Within r²SCAN, SnSbF5 (Cc) is found to have a vibrational Helmholtz free energy at 50 K of 38 meV per atom, a vibrational Helmholtz free energy at 100 K of 34 meV per atom, a vibrational Helmholtz free energy at 200 K of 14 meV per atom, a vibrational Helmholtz free energy at 298 K of -15 meV per atom, a vibrational Helmholtz free energy at 600 K of -146 meV per atom and a vibrational Helmholtz free energy at 1000 K of -377 meV per atom.